| compound | system | theory | remark | result |
|---|---|---|---|---|
| cubic Y2O3 | Ca–F complex (Ca_Y–F_O), charge -1, spin 1/2, on the Y site with 6 O at a mean 2.28 Å, about C1 symmetry, nucleus: F with 1 Ca at 2.30 Å and 3 Y at 2.34 to 2.42 Å, part of the defect, 2.34 Å from the atom with the most spin | r2SCAN on HSE06 geometries | - | ∫(ρ↑ − ρ↓) dV over the atom's Voronoi cell 0.088 electrons |
| TiSi2O6 in non-crystalline form | reaction Si-O + H2O → Si-OH + H-O of one molecule with one Si-O bond, mean from a sample of 3 typical bonds | PBE0-D3(BJ) on r2SCAN+rVV10 geometries | the same calculation in r2SCAN+rVV10 missed its lab check on reaction energies; a learned potential made the glass; the search is unsure in glasses with a metal; at some sites the attacked bond doesn't fully break | energy of reaction from the separated gas molecule and glass, negative when energetically favored 0.21 eV |